Calculated properties

At the HSE06-D3(BJ)//r2SCAN+rVV10 level, the etch step (*O)3Si(OH) + HBr(g) → (*O)3SiBr + H2O(g) (HBr replacing OH) on a-SiO$_2$ surface, OH coverage 4.1 nm⁻² (at a site where one Si atom starts bonded to O at 1.59, O at 1.61, O at 1.64, O at 1.65 Å, 1.45 nm² cell) (remark: r2SCAN+rVV10 missed its lab check on barriers; a lower path may exist; one patch of a glass that a learned potential made; one site of one small amorphous model; the surface is metastable, as it has a lower form) shows an E(TS) − E(adsorbed state) of 1.40 eV, an apparent activation barrier relative to the separated reactants of 0.92 eV, a reverse activation energy from the adsorbed products of 0.61 eV and an overall activation barrier including product desorption (maximum energy increase from any state to a subsequent one) of 1.40 eV.